At the LAK on r2SCAN geometries level, an O atom (bonded to 4 Zn; 2.64 Å from the defect) at an O vacancy with one H 2.5 Å away (charge -1; as H on metal; the missing O was bonded to 1 In and 3 Zn; the metals nearest to the vacant site are In at 1.6 Å, Zn at 1.8 Å, Zn at 1.8 Å, Zn at 2.1 Å and In at 3.4 Å) in amorphous In-Zn-O with In:Zn = 1:2 (remark: such values missed their lab check; a learned potential made the glass; it may ionize in a larger cell; metals trap two of the electrons, and in HSE06 such forms are almost never as stable as charge +1) shows a ¹⁷O QCC (C_Q) of -1.80 MHz.
At the HSE06 on r2SCAN geometries level, an O atom (bonded to 3 In; to 4 In without the defect; 2.35 Å from the defect) at an O vacancy (charge +2; the missing O was bonded to 4 In; nearest metals In at 2.0 Å, In at 2.6 Å, In at 2.6 Å, In at 2.7 Å and In at 3.6 Å) in amorphous In-Ga-Zn oxide (In:Ga:Zn = 4:1:1) (remark: such values missed their lab check; a learned potential made the glass; includes a lasting rearrangement of the glass) shows a ¹⁷O QCC (C_Q) of 2.83 MHz.
At the HSE06 on r2SCAN geometries level, an O atom (bonded to 1 In, 1 Ga and 1 Zn; 2.18 Å from the defect) at interstitial H (charge +1; as a hydroxyl; nearest metals Zn at 2.5 Å, In at 2.7 Å, Zn at 2.7 Å, In at 2.8 Å and Ga at 3.1 Å) in In-Ga-Zn oxide (amorphous, 2:3:1 metal atomic ratio) (remark: such values missed their lab check; a learned potential made the glass; includes a lasting rearrangement of the glass) shows a ¹⁷O QCC (C_Q) of 5.67 MHz.
At the r²SCAN level, an O atom (bonded to 2 Ga and 2 Zn; to 2 Ga and 1 Zn without the defect; 3.88 Å from the defect) at interstitial H (charge +1; as a hydroxyl; nearest metals Ga at 2.3 Å, Zn at 2.4 Å, Zn at 2.5 Å, Zn at 2.7 Å and Ga at 2.9 Å) in In-Ga-Zn oxide (amorphous, 1:3:2 metal atomic ratio) (remark: such values missed their lab check; a learned potential made the glass; includes a lasting rearrangement of the glass) shows a ¹⁷O QCC (C_Q) of 2.20 MHz and a quadrupolar asymmetry parameter ηQ of 0.42.